Computed values

Crystal; Symmetry; System; Method; Remark; Result; experiment
beta′-YMg₇; -; non-spin-polarized; DFT-r2SCAN; -; volume 23.7 Å³ per atom; -
monoclinic TlCu₆Pd₂₅S₁₄; Cm, #8; -; DFT-r2SCAN; -; "density 8.50 g/cm³; cohesive energy 3.99 eV/atom; states at Fermi level 0.343 per eV per atom"; -
(1 0 1̄) monoclinic Pt₂Zn surface; P2/m, #10; -; DFT-r2SCAN; -; work function 5.23 eV; -
RbKNa2Bi2Si2O7(CO3)2; P-1; -; DFT-HSE06; -; computed band gap 5.03 eV; -
LaTiClF6; P21/m; -; DFT-r2SCAN; -; volume 16.2 Å³ per atom; -
triclinic Ce₈Pt₂ZrO₂₀; P1, #1; -; r2SCAN+U; -; volume 13.2 Å³ per atom; -
(1 1 2) tetragonal Ba₂CdS₂F₂ surface; P4₂/nmc, #137; -; DFT-r2SCAN; -; ionization potential 4.18 eV; -
(011̄8) rhombohedral MgGaSbTe surface; R3m, #160; -; r2SCAN+rVV10; -; surface energy 0.52 J/m²; -
trigonal germanium(IV) sulfide; P3̄c1, #165; -; vdW-DF-cx; -; "density 3.67 g/cm³; energy above competing phases 73 meV/atom"; GeS2 (phase not stated): density 2.94 g/cm³ (287 K)
LaBN2; R-3c; -; DFT-r2SCAN; -; "shear modulus 55 GPa; Young's modulus 147 GPa"; -
(0 1 2) orthorhombic CeNi₃ surface; Pmma, #51; non-spin-polarized; r2SCAN+rVV10; -; work function 3.77 eV; -
orthorhombic TaAsO₅; Ama2, #40; -; DFT-r2SCAN; -; "density 5.23 g/cm³; energy above competing phases 25 meV/atom; cohesive energy 5.78 eV/atom"; -
cubic TaReIrAl; F4̄3m, #216; -; DFT-r2SCAN; -; volume 15.0 Å³ per atom; -
orthorhombic NaGeB₃; Cmcm, #63; -; DFT-r2SCAN; -; electronic permittivity by r2SCAN 8.62; -
orthorhombic Er₅Rh₂Te₂; Cmce, #64; neutral missing Er atom (VEr); r2SCAN+rVV10; 4f moments left out; change of the net moment by a vacancy -2.3 μB; -
Y4Sb3O; P4/nmm; (001) surface; DFT-PBEsol; -; surface energy 0.66 J/m²; -